1. K<sub>2</sub>Ti<sub>2</sub>F<sub>4</sub>Br<sub>3</sub>Cl [I4mm]: DFT (LDA) (remark: doubtful: it includes the strain energy of another functional's geometry) alloy formation enthalpy from the P4/mmm parent compounds KTiF<sub>2</sub>Cl<sub>2</sub> and KTiF<sub>2</sub>Br<sub>2</sub> 2.418 meV per atom